First-principles data

formula; symmetry; functional; remark; energy of mixing from ScSeO and LaSeO in the Cmce structure [meV/atom]
LaSc3Se4O4; C2; DFT (LDA); doubtful: it includes the strain energy of another functional's geometry; 28.21